When an isolated sheet of monoclinic ordered In0.5Al0.5Cl3 (C2) (layer number N = 1) is calculated with HSE06+D3, the computed electronic band gap is 5.47 eV.
We ran MACE-MPA-0 (machine-learned potential) on a neutral tellurium-on-titanium antisite defect (Te_Ti) in orthorhombic ordered Zr0.5Ti0.5AsTe (Imm2) (30-atom cell, chemical potentials of the pure elements) and found that its E_f is 3.40 eV.
We ran HISS on a (010)-oriented triclinic Br1 F3 Rb1 Sb1 surface (P-1) (13.6 Å thick film) and found that its electron affinity is 1.59 eV.
When a (110)-oriented cubic Co1 Mn1 Rh1 Si1 surface (F-43m) (4.1 Å thick film) is calculated with r2SCAN, the computed electronic band gap is 0.00 eV.